- monoclinic PdTe$_{5}$ [P2/m], +1.8% [100]/[010] shear strain: PET-OMAD-S (machine-learned potential) (remark: without LO-TO splitting) ω$_{max}$(Γ) 165 cm-1
- orthorhombic Co$_{2}$Sn$_{3}$Pb [Fmm2], at p = 6 GPa: GGA-PBEsol (remark: without LO-TO splitting) ω$_{max}$(Γ) 240 cm-1
- rock salt magnesium selenide [Fm-3m], (110) in-plane biaxial strain of +4.5%, no out-of-plane cell relaxation: GGA-PBEsol (remark: without LO-TO splitting) ω$_{max}$(Γ) 154 cm-1
- tetragonal B$_{2}$NP [P-4m2], under biaxial strain of +2.4% in the (110) plane: r²SCAN (remark: without LO-TO splitting) ω$_{max}$(Γ) 953 cm-1